Calculated properties

PET-OMat-S (machine-learned potential) gives the (100) surface of B2NP (P-4m2) (10.1 Å film) a surface energy of 1.10 J/m2.
hybrid DFT (HSE06) predicts that the (100) surface of Ni8SnAs2 (P-1) (4.1 Å film) (remark: doubtful: it includes the strain energy of another functional's geometry) has a surface energy of 1.51 J/m2.
DFT (LDA) predicts that orthorhombic Nb$_8$Ir(001) (Fmmm) (13.7 Å film) (remark: doubtful: it includes the strain energy of another functional's geometry) has a surface energy of 2.90 J/m2.
PET-OMat-S+D3(BJ) (machine-learned potential) predicts that the (100) surface of RbSrSb (P4/nmm) (8.4 Å film) has a surface energy of 0.47 J/m2.
DFT (PBEsol) predicts that cubic AuSnBi(110) (F$\bar{4}$3m) (9.7 Å film) has a surface energy of 0.54 J/m2.
DFT (PBEsol) gives cubic LaFeF$_6$(001) (Fm$\bar{3}$m) (4.3 Å film) a surface energy of 0.56 J/m2.
r2SCAN+rVV10 gives monoclinic CdSbO$_2$Cl(110) (P2$_1$/m) (6.6 Å film) a surface energy of 0.56 J/m2.
DFT (LDA) predicts that monoclinic Cs$_2$TiF$_4$Cl$_2$(010) (C2/m) (13.7 Å film) (remark: doubtful: it includes the strain energy of another functional's geometry) has a surface energy of 0.19 J/m2.
DFT (LDA) gives arsenopyrite-type FeAsSe(010) (8.7 Å film) (remark: doubtful: it includes the strain energy of another functional's geometry) a surface energy of 1.42 J/m2.
OFR2 predicts that rhombohedral MgSnF$_6$(11$\bar{2}$0) (R$\bar{3}$) (13.3 Å film) (remark: doubtful: it includes the strain energy of another functional's geometry) has a surface energy of 0.72 J/m2.
DFT (PBEsol) predicts that orthorhombic Hf$_2$TiN(100) (Immm) (11.3 Å film) has a surface energy of 2.63 J/m2.
PET-OMat-S (machine-learned potential) gives the (11-20) surface of Y3N2 (R-3m) (3.5 Å film) a surface energy of 0.62 J/m2.
DFT (r2SCAN) gives orthorhombic RbBaBr$_3$(100) (Pmmn) (9.8 Å film) a surface energy of 0.25 J/m2.
PET-OMat-S (machine-learned potential) predicts that the (100) surface of Ta5Mo (C2/m) (14.7 Å film) has a surface energy of 2.57 J/m2.
DFT (PBEsol) gives tetragonal V$_2$Fe$_3$Al(110) (P4/mmm) (8.0 Å film) a surface energy of 2.72 J/m2.
DFT (PBEsol) predicts that tetragonal AgCu$_4$(110) (P4/mmm) (7.6 Å film) has a surface energy of 1.58 J/m2.